Q: What does DFT-r2SCAN give for a (11-20)-oriented surface of Al2AsBi (R3m) (6.4 Å thick layer) (remark: doubtful: it includes the strain energy of another functional's geometry)?
A: The surface energy is 0.57 J/m².

Q: What does DFT-r2SCAN give for the (100) surface of Ni2B (I4/mcm) (7.5 Å film)?
A: The surface energy is 2.95 J/m².

Q: What does SevenNet-l3i5 (machine-learned potential) give for a (10-10)-oriented surface of Lu4IrCuZn2 (R-3m) (4.1 Å thick layer)?
A: The surface energy is 0.94 J/m².

Q: What does r2SCAN+rVV10 give for a (110)-oriented surface of full-Heusler Ni2MnSn (6.3 Å thick layer) (remark: doubtful: it includes the strain energy of another functional's geometry)?
A: The surface energy is 1.57 J/m².

Q: What does DFT-PBE give for a (10-10)-oriented surface of yttrium trifluoride (P-3m1) (10.2 Å thick layer)?
A: The surface energy is 0.40 J/m².

Q: What does MACE-MPA-0 (machine-learned potential) give for a (110)-oriented surface of CsCl-type MgRh (6.6 Å thick layer)?
A: The surface energy is 1.48 J/m².

Task: estimate the PET-MAD-S 1.6 (machine-learned potential) result for the (110) surface of CaB6 (Pm-3m) (14.6 Å film).
Answer: surface energy 3.44 J/m²

Q: What does LAK give for a (100)-oriented surface of HPbOBr (Pnma) (7.3 Å thick layer) (remark: doubtful: it includes the strain energy of another functional's geometry)?
A: The surface energy is 0.40 J/m².

Q: What does PET-OMat-S (machine-learned potential) give for a (100)-oriented surface of orthorhombic nickel monogermanide (Pnma) (13.5 Å thick layer)?
A: The surface energy is 1.63 J/m².

Task: estimate the DFT-PBE result for a (001)-oriented surface of NaCl-type chromium(II) telluride (8.6 Å thick layer).
Answer: surface energy 0.31 J/m²

Task: estimate the DFT-PBEsol result for a (10-10)-oriented surface of cobalt monotelluride (P63/mmc) (10.0 Å thick layer).
Answer: surface energy 0.72 J/m²

Task: estimate the r2SCAN+SOC result for the (110) surface of TaWMo2 (Fm-3m) (4.5 Å film) (remark: doubtful: it includes the strain energy of another functional's geometry).
Answer: surface energy 3.07 J/m²

Q: What does DFT (LDA) give for a (010)-oriented surface of TiMo (Cmmm) (9.3 Å thick layer)?
A: The surface energy is 2.59 J/m².

Q: What does PBE+D3(BJ) give for the (110) surface of rock-salt CaO (Fm-3m) (10.2 Å film) (remark: doubtful: it includes the strain energy of another functional's geometry)?
A: The surface energy is 1.82 J/m².
Experimentally, CaO (Fm-3m) has a mean surface energy of 1.31 J/m² (296 K, total surface energy, heat of solution).

Task: estimate the MACE-MPA-0 (machine-learned potential) result for the (010) surface of PtNiGeSi (Pmc21) (17.7 Å film).
Answer: surface energy 1.45 J/m²

Task: estimate the PET-OMAD-S (machine-learned potential) result for a (001)-oriented surface of rock-salt rubidium chloride (13.1 Å thick layer).
Answer: surface energy 0.11 J/m²

Q: What does MACE-MPA-0 (machine-learned potential) give for a (100)-oriented surface of Co2HfSi2 (I4/mmm) (5.6 Å thick layer)?
A: The surface energy is 2.42 J/m².

Q: What does PET-OMAD-S (machine-learned potential) give for a (110)-oriented surface of zircon-type ZrSiO4 (9.4 Å thick layer)?
A: The surface energy is 1.28 J/m².

Q: What does DFT (LDA) give for the (110) surface of RhTaO4 (I41md) (4.7 Å film) (remark: doubtful: it includes the strain energy of another functional's geometry)?
A: The surface energy is 1.60 J/m².

Q: What does DFT-PBE give for a (110)-oriented surface of MnNiAlSi (F-43m) (4.0 Å thick layer)?
A: The surface energy is 1.24 J/m².

Q: What does DFT-PBEsol give for the (001) surface of TiSe (Pnma) (6.2 Å film)?
A: The surface energy is 1.03 J/m².

Q: What does r2SCAN+D3(BJ) give for a (11-20)-oriented surface of ScInN2 (R-3m) (11.5 Å thick layer)?
A: The surface energy is 2.62 J/m².

Q: What does PET-OMAD-S (machine-learned potential) give for a (11-20)-oriented surface of CsCd4P3 (R-3m) (4.3 Å thick layer)?
A: The surface energy is 0.41 J/m².

Task: estimate the WC result for a (110)-oriented surface of B3 aluminium arsenide (14.1 Å thick layer) (remark: doubtful: it includes the strain energy of another functional's geometry).
Answer: surface energy 0.85 J/m²